DFT results

crystal & space group & method & result \\
\hline
In2B3P3As2 & R3m & r²SCAN & atomic volume 17.5 Å³/atom \\
Mg4ZnO5 & I4/mmm & TASK & CBM effective mass 0.45 m0 \\